First-principles data

WC gives magnesium indium selenide (MgIn2Se4) [I-42m] (biaxially strained by +0.8% in the (110) plane) an E_strained − E_unstrained of 0.786 meV/atom and a mean in-plane stress σ∥ (positive = tensile) of 0.556 GPa.
DFT-PBEsol gives Nowotny–Juza lithium zinc arsenide (+2% [110] uniaxial strain) an E_strained − E_unstrained of 1.913 meV/atom and a uniaxial stress σ (positive in tension) of 2.108 GPa.
DFT-PBEsol predicts that chalcopyrite copper gallium diselenide [I-42d] (+1.6% [100] uniaxial strain) has an E_strained − E_unstrained of 0.923 meV/atom and a uniaxial stress σ (positive in tension) of 0.874 GPa.
rev-vdW-DF2 predicts that 2H-SnS2 [P-3m1] (-3% biaxial strain in the (0001) plane) has an E_strained − E_unstrained of 20.11 meV/atom and a mean in-plane stress σ∥ (positive = tensile) of -4.829 GPa.
SOGGA predicts that Ca3AlO [Pm-3m] (+1% uniaxial strain along [110]) (remark: doubtful: the k-mesh, or the interpolation on it, may be too coarse) has an E_strained − E_unstrained of 0.565 meV/atom and a uniaxial stress σ (positive in tension) of 0.911 GPa.
DFT-r2SCAN gives InVO4 [Cmcm] (-0.8% uniaxial strain along [100]) an E_strained − E_unstrained of 0.413 meV/atom and a uniaxial stress σ (positive in tension) of -1.217 GPa.
DFT-PBEsol gives zinc blende mercury telluride (biaxially strained by +1.2% in the (001) plane) an E_strained − E_unstrained of 1.055 meV/atom and a mean in-plane stress σ∥ (positive = tensile) of 0.429 GPa.
DFT-r2SCAN predicts that Cu2SiS3 [Cmc21] (-1% uniaxial strain along [100]) has an E_strained − E_unstrained of 0.598 meV/atom and a uniaxial stress σ (positive in tension) of -1.093 GPa.
DFT-PBEsol predicts that Cs2PoBrCl5 [I4mm] (biaxially strained by +1% in the (100) plane) has an E_strained − E_unstrained of 0.419 meV/atom and a mean in-plane stress σ∥ (positive = tensile) of 0.198 GPa.
LAK predicts that Mg2STe [R3m] (+1.5% biaxial strain in the (0001) plane) has an E_strained − E_unstrained of 3.537 meV/atom and a mean in-plane stress σ∥ (positive = tensile) of 1.282 GPa.
DFT-PBEsol predicts that K2PbSe2O8 [R-3m] (biaxially strained by -2.4% in the (11-20) plane) has an E_strained − E_unstrained of 4.274 meV/atom and a mean in-plane stress σ∥ (positive = tensile) of -1.945 GPa.
Stillinger-Weber (force field) gives Hg2Zn4S3Se3 [P3m1] (-2% [0001] uniaxial strain) an E_strained − E_unstrained of 2.556 meV/atom and a uniaxial stress σ (positive in tension) of -1.769 GPa.
DFT-PBEsol predicts that Na2TlInBr4 [P2/m] (-1.5% [100] uniaxial strain) has an E_strained − E_unstrained of 0.320 meV/atom and a uniaxial stress σ (positive in tension) of -0.223 GPa.
SevenNet-0 (machine-learned potential) gives Mg3NSb [Pm-3m] (-1.6% biaxial strain in the (001) plane) an E_strained − E_unstrained of 3.267 meV/atom and a mean in-plane stress σ∥ (positive = tensile) of -1.982 GPa.
PET-MAD-S 1.6 (machine-learned potential) predicts that anatase TiO2 [I41/amd] (+1.5% uniaxial strain along [110], other dimensions held) has an E_strained − E_unstrained of 2.246 meV/atom and a uniaxial stress σ (positive in tension) of 4.217 GPa.
PET-OMat-S (machine-learned potential) gives PbSnTeSe [P21/m] ([100], [010] shear strain component = +3.6%) an E_strained − E_unstrained of 2.972 meV/atom and a shear stress τ of 0.835 GPa.